The Ti_{In}-O_{i} complex in bixbyite diindium trioxide (Ia-3) (charge 0, spin 1/2, on the In site with 6 O at a mean 2.19 Å, about C1 symmetry, nucleus: In with 6 O at 2.12 to 2.27 Å, 2.64 Å from the atom with the most spin) was studied in DD-PBE0 on HSE06 geometries (remark: this charge is never the stable one; the sign means little, as η is near 1), where its e²Qq/h of ¹¹⁵In equals 156 MHz.